Calculated properties

Formula  Symmetry  Theory  Remark  Energy of mixing from AgAuO2 and CuAuO2 in the P21/m structure [meV/atom]
CuAgAu2O4  P21/m  LDA  doubtful: it includes the strain energy of another functional's geometry  36.04